First-principles data

Q: What does optB88-vdW//rev-vdW-DF2 give for SiCl2F2(ads) → SiCl2F(ads) + F(ads) on Si-terminated tetragonal WSi2(112) (remark: not checked against measurements)?
A: The ΔE_rxn (species adsorbed separately) is -1.19 eV.

Q: What does r2SCAN+rVV10 give for bixbyite-type In2O3(111) prehydroxylated with 3.4 OH/nm² in bridge sites, after uptake of 4.5 HCl/nm² (1.78 nm² cell) (remark: a rebuilt layer, which a real surface needn't reach; from a provisional projection)?
A: The ⟨ICOHP⟩ of intact In–O back bonds, before modification, surface In sites taking up 1 added Cl is -3.63 eV and the ⟨ICOHP⟩ of intact In–O backbonds, after modification, surface In with 1 added Cl is -3.41 eV.

Q: What does r2SCAN give for a Si dangling bond (three C back bonds) near the interface of SiO2 with the polar faces of 4H-SiC (0.8 Å into the 4H-SiC from interface 1, the Si face, (0001), of 4H-SiC against SiO2, total charge 0, reaction: Si• + NH3 → Si-NH2 + H) (remark: one path at one site in one model; an end point may not be fully relaxed; more than one step, with one saddle converged; the path dips below its start; not checked against measurements)?
A: The energy barrier from the initial state to the transition state is 2.21 eV.

Q: What does PBEsol + defect scattering theory give for a substitutional Ar atom in ruthenium (#194)?
A: The average residual resistivity per at.% over crystal directions, dilute limit is 11.4 μΩ cm per at.%.

Task: estimate the optB88-vdW//rev-vdW-DF2 result for atomic H adsorbed on Si-terminated tetragonal MoSi2(112) precovered with 3.2 CH per nm² (1.24 nm² cell) (remark: the same calculation in rev-vdW-DF2 missed its lab check on clean surfaces).
Answer: E_form (ref. H2(g)) -0.71 eV and change in adsorbate binding energy from the clean surface (positive = weakened, negative = strengthened) -0.17 eV

Q: What does rev-vdW-DF2 on r2SCAN+rVV10 geometries give for an isolated Bi atom on suspended single-layer h-BN containing a hexavacancy whose 6 edge atoms are each passivated by one H (remark: not checked against measurements; assumes that the spin changes freely)?
A: The through-sheet diffusion barrier from where the atom lands is 1.73 eV.

Task: estimate the r2SCAN result for an O atom (bonded to 2 In and 1 Ga at 1.90 to 2.09 Å) in amorphous InGaZnO4 (defect-free, quenched sample 4) (remark: such values missed their lab check; a learned potential made the glass).
Answer: ¹⁷O quadrupolar coupling constant C_Q 3.48 MHz and ηQ 0.16

Q: What does PBEsol give for one adsorbed Ni atom on an Ag(111) substrate (remark: the same calculation in r2SCAN+rVV10 missed its lab check on metal adatoms)?
A: The adsorption energy relative to the free atom (negative = bound) is -3.066 eV.

Task: estimate the ωB97M-V/SMD//B3LYP-D4 result for the fifth transition state in the aqueous cleavage of the Si-N bond of Si(NH2)2(OH)-NHSiH3 (a cluster model of silicon nitride) by F⁻ with NH4⁺ (3 further explicit waters, etchant at 1 mol/L, its parts already together, associative path; at this point: Si-N breaks).
Answer: WBI of the Si–N bond to the leaving group 0.20, intrinsic atomic orbital (IAO) charge on the Si center 1.82 e and IAO-derived partial atomic charge on the N being displaced -0.97 e

Q: What does r2SCAN+rVV10 give for the reaction [C4H9S]* + MoOF4 → F* + [C4H9S]MoOF3* at a full inhibitor layer of butanethiol (bound by BuSH → C4H9S* + ½ H2; 5.6 per nm²), less one molecule per cell, on bare TiN(100) (1.78 nm² cell) (remark: not checked against measurements; in the adsorbed product the ligand only bridges to the surface; the reference layer relaxed to a lower form)?
A: The E(adsorbed products) − E(separated reactants) is -2.17 eV.

Task: estimate the PBE0-D3(BJ) on r2SCAN+rVV10 geometries result for one CO molecule in amorphous SiC:H with a hydrogen content of 42 at.% (simulation cell Si40C44H60) (at one cell's lowest site, centred 2.28 Å from the nearest atom of the undisturbed glass, closest contact C to H 2.24 Å) (remark: not checked against measurements; the glass is a bond-switching model; for the intact gas, which may also react with the glass).
Answer: solution energy E_sol (gas-phase reference, negative = bound) -0.05 eV

Q: What does r2SCAN give for diffusion of interstitial In in HZO (#7) (an ordered alloy, path: the lowest for long-range travel along one line, charge +1) (remark: a rival form or path lies close; it may have changed its form; not checked against measurements)?
A: The migration barrier Em (ε_biaxial = +2%, (001) plane) is 1.382 eV.